First-principles data

When orthorhombic NiGe [Pnma] is calculated with r2SCAN meta-GGA (remark: doubtful: it includes the strain energy of another functional's geometry), the formation energy is -0.3 eV/atom. We ran SevenNet-l3i5 (machine-learned potential) on ordered Ga0.8Al0.2As0.6Sb0.4 [Cm] (remark: without LO-TO splitting) and found that its highest zone-center phonon is 313 cm-1. When a sheet of ZrPtS2Se2 (+1.5% biaxial strain in its plane) is calculated with GLLB-SC, the hole mass (harmonic mean over directions) is 0.648 m_e. We ran r2SCAN meta-GGA on Al3PAs2 [Imm2] and found that its longitudinal speed of sound in a polycrystal is 6.612 km/s, its transverse speed of sound in a polycrystal is 3.790 km/s and its elastic Debye temperature is 446.9 K.